{"formula": "BaLaAgS3", "sg": "Cmcm", "case": "bromine replacing sulfur (BrS) (5-fold site), 1 in every 18 substituted", "xc": "r2SCAN", "calculated widest gap near the Fermi level [eV]": 2.141, "calculated gap between filled and empty levels [eV]": 0.000}
{"formula": "In3Al4As7", "sg": "Cm", "xc": "MGGAC", "calculated widest gap near the Fermi level [eV]": 1.932, "calculated gap between filled and empty levels [eV]": 1.932}
{"formula": "Sn2GeSi9", "sg": "P1", "case": "neutral Ge-on-Si antisite (site 6 of 9), 24-atom cell", "xc": "DD-RSH-CAM", "calculated widest gap near the Fermi level [eV]": 0.615, "calculated gap between filled and empty levels [eV]": 0.615}
{"formula": "Sc3InAl2N6", "sg": "C2/m", "case": "neutral scandium vacancy defect (VSc) (site 2 of 2), supercell of 36 atoms", "xc": "r2SCAN", "remark": "doubtful: the moment doesn't fit the electron count, so bands are partly filled on this k-mesh", "calculated widest gap near the Fermi level [eV]": 1.446, "calculated gap between filled and empty levels [eV]": 0.000}